DFT results

According to r2SCAN, monoclinic Ag2PdP2O7 (space group C2/c) has an E(VB) − E(VB−1) of 0.13 eV.

According to r2SCAN, tetragonal TiPd4In3 (space group P4/mmm) has an average Bader volume of Ti of 10.3 Å³, an average Bader volume of Pd of 19.0 Å³ and an average Bader volume of In of 16.5 Å³.

At the HSE06 level, monoclinic BiIrF8 (space group P2_1/m) shows a calculated smallest direct band-gap energy Eg,dir of 2.06 eV.

At the r2SCAN level, tetragonal HfMn2Ge2 (space group I4/mmm) shows a Fermi-level density of states of 0.46 per eV per atom.

At the r2SCAN level, trigonal LaMgOsO6 (space group P312) shows a magnitude of the Os spin magnetic moment with spin-orbit coupling of 0.43 Bohr magnetons and a total spin moment (SOC included) of 0.92 μB per formula unit.

According to r2SCAN, orthorhombic Sc2ZnSb (space group Amm2) has an unscreened free-electron (Drude) plasma energy of 3.25 eV, a minimum Drude plasma frequency over polarization directions of 2.50 eV, an energy of the lowest plasmon mode of 14.76 eV, a percentage of solar radiation absorbed by an opaque slab of 54 %, a fraction of daylight transmitted by a 10-nm-thick film of 34 % and a width of the hyperbolic frequency range of 0.00 eV.

At the r²SCAN+U level, monoclinic FeSbO2F2 (space group C2/c) shows an energy separation to the next valence band of the same spin of 0.10 eV.

According to r2SCAN, tetragonal BaPtGaAl2 (space group I4mm) has an E_form of -0.74 eV atom⁻¹.

According to HSE06, rhombohedral Na3Ag2Cl6 (space group R-3m) has a magnitude of the largest Cl magnetic moment within atomic spheres of 0.23 Bohr magnetons and a magnitude of the largest Ag magnetic moment within atomic spheres of 0.20 Bohr magnetons.

At the r2SCAN level, Sr6Ag5Zn (space group Cmmm) shows a volume-normalized absorption cross section of a small nanosphere in water (400–700 nm) of 33 μm²/μm³ and a volume-normalized absorption cross section of a small nanosphere in water (700–1350 nm) of 13 μm²/μm³.

At the r2SCAN level, triclinic SrAl2(SeO3)4 (space group P-1) shows a calculated energy band gap of 4.65 eV.

At the r²SCAN+rVV10 level, monoclinic YAuGeTe3 (space group P2_1/m) (remark: elastically unstable) shows a second-order elastic constant C46 of -8.4 GPa.

At the r2SCAN level, Pd2PtAl (space group Fmmm) (remark: metallic, and in good metals electrons carry most of the heat) shows a K/μ of 3.94, a longitudinal sound velocity of 4.56 km/s, a transverse sound velocity of 1.99 km/s, an average acoustic velocity of 2.24 km/s, a Debye temperature of 273 K and an amorphous limit of the lattice thermal conductivity of 0.79 W/(m K).

According to HSE06, rhombohedral RaSrBr4 (space group R-3m) has a calculated smallest direct band-gap energy Eg,dir of 5.64 eV, a bandgap calculated with spin–orbit coupling (SOC) of 5.28 eV and a calculated lowest direct bandgap including spin-orbit interaction of 5.45 eV.

According to r2SCAN, orthorhombic CaNi5Sn3 (space group Cmcm) has an E_form of -0.22 eV atom⁻¹.

At the r²SCAN+rVV10 level, monoclinic Sr6Ag2NS (space group P2_1/c) shows a nearest-neighbour bond length d(Sr–N) of 2.60 Å, a nearest-neighbour bond length d(Sr–S) of 2.93 Å and a nearest-neighbour bond length d(Sr–Ag) of 3.28 Å.